Computed values

the gas-phase dissociation Rh(acac)(C4H6) → Rh(acac) + 1,3-C4H6, acac: acetylacetonato, ligand: butadiene by ωB97M-V//ωB97X-D3(BJ) (remark: not checked against measurements; a ground state's spin is unsure; spin-contaminated) → bond cleavage energy at 0 K 2.87 eV
Co(SiCl3)(CO)4 → Co(SiCl3)(CO)3 + CO (gas phase) by PBE0-D3(BJ)//ωB97X-D3(BJ) (remark: not checked against measurements) → bond cleavage energy at 0 K 1.58 eV
bare C54-TiSi2(001), tricarbonyl(cycloheptatriene)molybdenum adsorbed, 1.57 nm² cell, gas at 10 Pa by transition-state theory on rev-vdW-DF2//r2SCAN+rVV10 (remark: not checked against measurements; a lower, reacted state exists; includes a rearrangement of the surface; the adsorbed molecule has a nearly broken bond; the slab has a lower form) → log10 of the fractional coverage of physisorbed or chemisorbed intact molecules in equilibrium with the gas at 250 °C, not counting reactions 0.0
Al2NiSc in Cmcm, (101)-oriented single crystal, current in the (101) plane at 90° to [10-1], completely diffuse boundary scattering at the surfaces by r2SCAN + a Boltzmann size-effect model (remark: not checked against measurements; its bulk resistivity comes from a calculation that missed its lab check) → resistivity of a 5 nm wide square wire at 295 K 39.3 μΩ·cm, resistivity of a 10 nm wide square wire at 295 K 30.8 μΩ·cm, resistivity of a 20 nm wide square wire at 295 K 26.1 μΩ·cm
otherwise H-terminated 4H-SiC(0001) with bilayer steps, reaction H2O(g) → OH* + H* (dissociative adsorption; OH goes to the Si atom and H to the C atom) at an atom of a step's edge and a top atom bonded to it (bare C and bare Si), 2.62 nm² surface cell by r2SCAN+rVV10 → R(O-Si) in the transition-state geometry, new bond 1.83 Å, R(H-C) in the transition-state geometry, new bond 1.70 Å, d(O–H) at the TS (bond cleaved) 1.13 Å, lower bound on the imaginary frequency of the transition state 894 cm^-1
Nb3Al2C in P4132, r2SCAN structure by GGA-PBEsol → specific Sharvin conductance, (001) plane 0.210 ×10¹⁵ S/m², specific Sharvin conductance, (110) plane 0.202 ×10¹⁵ S/m², specific Sharvin conductance, (111) plane 0.203 ×10¹⁵ S/m²
initially bare wurtzite ZnO(10-10), after replacing 3.0 O per nm² by 2 Br each, reaction O(surface) + Br2(g) → 2 Br(surface) + 1/2 O2(g), 1.34 nm² cell by rev-vdW-DF2//r2SCAN+rVV10 (remark: not checked against measurements; a rebuilt layer, which a real surface needn't reach) → integral reaction energy at this coverage, averaged from zero coverage -0.97 eV
a-InGaZnO4 slab with 6.9 surface OH per nm², Mo(CO)6 adsorbed, 1.16 nm² supercell by transition-state theory on HSE06-D3(BJ)//r2SCAN+rVV10 (remark: not checked against measurements; one patch of a glass that a learned potential made; the slab has a lower form) → Arrhenius activation energy for molecular desorption (250 °C) 0.73 eV, decadic logarithm of the molecular desorption rate constant in s⁻¹ at 150 °C 8.3, decadic logarithm of the molecular desorption rate constant in s⁻¹ at 250 °C 10.0, decadic logarithm of the molecular desorption rate constant in s⁻¹ at 350 °C 11.1, decadic logarithm of the molecular desorption rate constant in s⁻¹ at 450 °C 11.9
Hf0.5Zr0.5O2:Er (Pca2₁, 6.25% cation-site substitution, 1.56% of O sites vacant for charge balance), single-domain (111) epitaxial film at -2% in-plane biaxial strain, single Hf15Zr15Er2O63 SQS, 1 ∥ long axis, 3 ∥ polarization defined relative to the fluorite phase by LDA (remark: not checked against measurements) → stiffness coefficient C11 428 GPa, stiffness coefficient C22 405 GPa, stiffness coefficient C33 386 GPa, stiffness coefficient C23 144 GPa, stiffness coefficient C13 158 GPa, stiffness coefficient C12 195 GPa
amorphous Ga2O3, Ga atom (bonded to 4 O; 3.91 Å from the defect) at an O vacancy holding one H (charge +1; as H on metal; the missing O was bonded to 3 Ga; nearest metals Ga at 1.7 Å, Ga at 1.9 Å, Ga at 2.1 Å, Ga at 3.3 Å and Ga at 3.4 Å) by HSE06 on r2SCAN geometries (remark: such values missed their lab check; a learned potential made the glass) → C_Q (e²qQ/h) of ⁷¹Ga 10.1 MHz
hawleyite (CdS), Ag-on-Cd substitution by r2SCAN with HSE06 band edges + a polaron self-interaction correction (remark: less sure for a partly filled d or f shell; may be too deep; this method missed its lab check) → transition level ε(0/−) measured from the VBM 0.91 eV, transition level ε(0/−) measured down from the CBM 1.20 eV [experiment: CdS (P63mc): defect level above the valence band = 260 meV (for Ag, acceptor)]
NTa in P-6m2, free-standing (0001) nanofilm (thickness 0.72 nm), conduction along [11-20] at 300 K, ordered array of 6.7 chlorine adatoms per nm² on the upper face of 5 atomic layers ending in tantalum on both sides by RPBE on rescaled r2SCAN geometries (remark: not checked against measurements; a slightly lower magnetic state may exist; the adsorbed atoms are so close that they probably repel and overlap; for the clean film: functionals differ widely on its moments) → ballistic conductance relative to the clean film along the same crystal direction 0.560
the reaction Ru(dmbd)* + O* → Ru* + CH3C(CH2)C(CH2)(CH3)O* on Ru(0001), dmbd: 2,3-dimethylbutadiene by harmonic transition-state theory on rev-vdW-DF2 (remark: this method missed its lab check on barriers; the saddle is only one stage's, and another may be higher; DFT didn't follow the whole path) → common logarithm of the rate constant of the forward reaction in s⁻¹ per site, at 200 °C and unit coverages -15.3, common logarithm of the rate constant of the forward reaction in s⁻¹ per site, at 300 °C and unit coverages -10.6, common logarithm of the rate constant of the forward reaction in s⁻¹ per site, at 400 °C and unit coverages -7.3, log10 of the backward rate constant in site⁻¹ s⁻¹ at 300 °C and unit coverages 0.9
loss of one O atom from adsorbed CH3CCC(CH3)O to the Al/Ni-terminated NiAl(110) surface, leaving CH3CCCCH3* and O* by rev-vdW-DF2 (remark: not checked against measurements) → reaction energy for separately adsorbed reactants and products -0.28 eV
gaseous propionic acid (EtCOOH), C atom (bonded to 3 H and C), isolated-molecule calculation by r2SCAN on r2SCAN+rVV10 geometries → Q_Bader of C (ground state) 0.05 e, C Bader charge (core-hole state, incl. hole charge) -1.12 e
monoclinic HfO2 in P21/c, N on O's site, on the O site with 3 Hf neighbours at a mean 2.08 Å, net spin 1 μB at charge +2 and 0 μB at charge +1, in a metastable form at charge +1 by r²SCAN (remark: it has rearranged away from the named sites; one charge is never the lowest (negative U); the host also self-traps holes; from an extrapolated curve; such barriers missed their lab check, and real ones can be far lower) → classical barrier for hole capture at charge state +1 (configuration-coordinate diagram) 0.01 eV, Marcus barrier for hole capture in charge state +1 0.00 eV
gas-phase ion-pair formation e⁻ + TiCl(NMe2)2 → Ti(NMe2)2⁺ + Cl⁻ + e⁻ by r2SCAN-D4//ωB97X-D3(BJ) (remark: not checked against measurements) → thermodynamic threshold energy at 0 K 7.33 eV
amorphous Al2O3 with 7.2 OH per nm², intact adsorbed CF3COOH, coverage 0.90 per nm² by r2SCAN on r2SCAN+rVV10 geometries (remark: one small patch, and a learned potential made the glass; the surface is metastable, as it has a lower form; at best metastable, as a reacted form is lower) → adsorbate-induced vacuum level shift relative to the adsorbate-free surface -0.07 eV
the reaction Mo(cyclo[CCHCHCHCH])* → Mo* + cyclo[CCHCHCHCH]* on Mo(111) by r2SCAN+rVV10//rev-vdW-DF2 (remark: the same calculation in rev-vdW-DF2 missed its lab check; the saddle has no imaginary mode on a rigid slab) → activation barrier relative to the adsorbed reactant 0.83 eV
diamond cubic Si in Fd-3m, Hf on Si's site by DD-RSH-CAM → lowest stable charge state 0.00 e
Cl substituting for Mo at the metastable form of the coincidence interface of tetragonal MoSi2(110) with O-terminated α-quartz SiO2(0001), substituting for Mo 0.2 Å from the interface plane, towards the SiO2, one solute atom per 1.59 nm², matched at 9:7 surface cells, rotated by 19°, SiO2 strained by 4.4% and 4% by r²SCAN (remark: not checked against measurements; an idealized interface, with no sites tried inside the SiO2; the partner has distorted; the clean interface may be only metastable; the host has moments that may be an artifact; an atom of the other material was displaced; the solute relaxes over 1 Å off that site) → segregation energy relative to a substitutional site in bulk MoSi2 (negative = favorable segregation) -8.18 eV
CH2* + O* → CH* + OH* on Rh(211) by harmonic transition-state theory on r2SCAN+rVV10//rev-vdW-DF2 (remark: the same calculation in rev-vdW-DF2 missed its lab check on barriers; the slab's lower magnetic state isn't used) → common logarithm of the rate constant of the forward reaction in s⁻¹ per site, at 200 °C and unit coverages 4.9, common logarithm of the rate constant of the forward reaction in s⁻¹ per site, at 300 °C and unit coverages 6.2, common logarithm of the rate constant of the forward reaction in s⁻¹ per site, at 400 °C and unit coverages 7.1, log10 of the backward rate constant in site⁻¹ s⁻¹ at 300 °C and unit coverages -0.9
Si(001)–Si4O5N2 interface, O atom (bonded to 2 Si at 1.62 to 1.64 Å with an angle of 131°; 0.2 Å from the defect's centre; 3.2 Å into the amorphous Si4O5N2 from the interface) at an N vacancy (charge -1; 3.0 Å into the amorphous Si4O5N2 from the interface) in a stack by r2SCAN ΔSCF on HSE06 geometries (remark: atoms' shifts narrowly missed their lab check; one small model of the interface; atoms move off their sites) → O 1s chemical shift relative to the same atom in the absence of the defect 0.00 eV
oxidation of the Ge–H bond in Ge(OH)3-H by peracetic acid in aqueous solution, multistep oxidation in 1 M etchant with 3 extra explicit solvent waters by PBE0-D3(BJ)/SMD//B3LYP-D4 (remark: this method missed its lab check; B3LYP-D4 and ωB97M-V disagree, so the saddle may be misplaced; ωB97M-V's barriers for Ge and SiGe are far above those from measured etch rates) → Gibbs free energy barrier at 25 °C (largest rise from the reactants or any preceding minimum) 109.1 kJ/mol, base-10 logarithm of the per-bond Eyring rate in s⁻¹ at 25 °C and an etchant concentration of 1 mol L⁻¹ -6.3